DFT results

Q: What does r2SCAN with HSE06 band edges give for the La/SiGe (100) interface?
A: The n-SBH is 0.471 eV and the p-SBH is 0.564 eV.